First-principles data

formula  symmetry  system  method  remark  result
gamma2-Mn5Al8  No. 160  point defect Ta_Mn (next to 7 Al and 5 Mn), 1 in 10  DFT-r2SCAN  -  density of states within about 0.4 eV of the Fermi level 0.508 states/eV per atom; spin polarisation near the Fermi level -18.61 %; net spin moment of the cell 26.1 μB; largest spin moment on one atom 3.400 μB
monoclinic RbKAuSb (rubidium potassium gold antimonide)  No. 11  neutral point defect Au_K, 32-atom cell, from the pure elements  r2SCAN+D4  -  formation energy 1.01 eV
BaPtSi3  I4mm  -  MS-PBEl  -  density of states within about 0.4 eV of the Fermi level 0.319 states/eV per atom
monoclinic SrWF5 (strontium tungsten fluoride)  No. 15  -  DFT-r2SCAN  -  lattice constant a 9.345 Å; lattice constant b 6.770 Å; lattice constant c 8.032 Å
monoclinic Pd8AgTe2 (palladium silver telluride)  No. 12  -  DFT-PBEsol  -  lattice constant a 14.68 Å; lattice constant b 4.070 Å; lattice constant c 6.330 Å; density 11.30 g/cm³; mean distance to the nearest neighbour 2.660 Å; β of the conventional cell 109.3 °
triclinic TiMo2NbC4 (titanium molybdenum niobium carbide)  No. 2  neutral point defect Nb_Mo, 32-atom cell, from the pure elements  rev-vdW-DF2  doubtful: it includes the strain energy of another functional's geometry  formation energy -1.20 eV
hexagonal RuB (ruthenium boride)  No. 187  point defect Pb_Ru, 1 in 18  DFT-r2SCAN  -  substitution energy 6.24 eV
tetragonal AgZnCdTlS4  No. 82  -  DFT-PBEsol  -  density 5.510 g/cm³; mean distance to the nearest neighbour 2.403 Å; lattice constant a 5.729 Å; lattice constant c 11.36 Å; mean distance from Cd to its 4 nearest neighbours 2.534 Å; mean distance from Zn to its 4 nearest neighbours 2.331 Å
hexagonal Hf3ZrNb2N6 (hafnium zirconium niobium nitride)  No. 187  neutral point defect V_Hf (site 1 of 2), 48-atom cell  r2SCAN+SOC  -  density of states within about 0.4 eV of the Fermi level 0.268 states/eV per atom
tetragonal Li2YLuF8 (lithium yttrium lutetium fluoride)  No. 82  -  WC  -  shear modulus (Hill average) 27.04 GPa; Young's modulus (Hill average) 73.46 GPa; highest zone-centre vibration of the computed cell 490.0 cm⁻¹; Poisson's ratio (Hill average) 0.358; longitudinal speed of sound in a polycrystal 4.927 km/s; transverse speed of sound in a polycrystal 2.314 km/s
monoclinic Bi2Se3 (bismuth selenide)  No. 11  (1 0 0) surface plane, 21.7 Å film  DFT-PBEsol  -  surface energy 0.14 J/m2
cubic YB6 (yttrium boride)  No. 221  point defect F_B, 1 in 24  DFT-r2SCAN  -  density of states within about 0.4 eV of the Fermi level 0.127 states/eV per atom
GeCu2O4  C2/c  Ti substituting for Ge, 1 in 4  DFT-r2SCAN  -  net spin moment of the cell 0.000 μB; largest spin moment on one atom 0.685 μB
In2Al8As5Sb5  P1  P substituting for As (site 2 of 5), 1 in 10  DD-PBE0  -  calculated widest gap near the Fermi level 0.846 eV; calculated gap between filled and empty levels 0.846 eV
In2GaBAs4  Pmm2  C substituting for As (next to 2 B), 1 in 16  DFT-r2SCAN  -  substitution energy 1.70 eV
chalcopyrite BeGeAs2  -  -  DFT (LDA)  -  mean electron effective mass 0.31 m_e